## Si5Ge6C in Pm
r2SCAN results
shortest bond length from C to its first coordination sphere: 1.962 Å
maximum first-shell bond length around carbon: 2.233 Å